compound	space group	system	method	computed electronic band gap [eV]
MoPt5Cu4	P4/mmm, No. 123	(110) surface, 7.8 Å thick film	HSE06	0.0